Computed values

Zn4SrO5 [P63mc] by DFT (r2SCAN) (remark: or more) -> hole effective mass in the heaviest direction 50 m0
Ag2SiF6 [P-3m1] by r2SCAN+rVV10 (remark: or more) -> hole effective mass in the heaviest direction 50 m0
Cd4MgO5 [P3m1] by DFT (r2SCAN) (remark: or more) -> hole effective mass in the heaviest direction 50 m0
AlMg2AsN4 [Pmn21] by a calculation of effective masses (r2SCAN on HSE06's structure, without spin-orbit coupling) (remark: or more) -> hole effective mass in the heaviest direction 50 m0
TiCu6Y18Si5S42 [R3] by DFT (r2SCAN) -> hole effective mass in the heaviest direction 4.43 m0, energy separation between the highest and second-highest valence bands at the VBM k-point 0.20 eV, closest approach in energy of the top valence band to the next lower band around the VBM 0.00 eV, magnitude of the exchange splitting of the valence band edge 0.00 eV
Al2Ca3O6 [I4/mmm] by DFT (r2SCAN) (remark: or more) -> hole effective mass in the heaviest direction 50 m0
Mg5SeS4 [R-3m] by a calculation of effective masses (r2SCAN on HSE06's structure, without spin-orbit coupling) (remark: or more) -> hole effective mass in the heaviest direction 50 m0
AlSmCaO4 [I4mm] by r2SCAN+rVV10 (remark: or more) -> hole effective mass in the heaviest direction 50 m0
AlInO3 [P63/mmc] by DFT (r2SCAN) -> hole effective mass in the heaviest direction 3.06 m0, energy separation between the highest and second-highest valence bands at the VBM k-point 0.53 eV, closest approach in energy of the top valence band to the next lower band around the VBM 0.12 eV, magnitude of the exchange splitting of the valence band edge 0.00 eV
MoSc2O6 [P42/mnm] by r2SCAN+U -> hole effective mass in the heaviest direction 2.46 m0, energy separation between the highest and second-highest valence bands at the VBM k-point 0.58 eV, closest approach in energy of the top valence band to the next lower band around the VBM 0.24 eV, magnitude of the exchange splitting of the valence band edge 0.00 eV
Ga2Mg2O5 [Ima2] by r2SCAN+rVV10 (remark: or more) -> hole effective mass in the heaviest direction 50 m0